Q: What does r²SCAN+U+rVV10 give for BaMn4Cl12 (Im-3)?
A: The electronic DOS g(EF) is 0.23 per eV per atom.